Simulation summary

[DFT (r2SCAN)] Pt-Ag-Cu compound PtAgCu3 in #107, neutral Cu vacancy (V_Cu) (next to 9 Cu and 4 Pt), relative to the pure elements, supercell of 45 atoms: E_f = 1.09 eV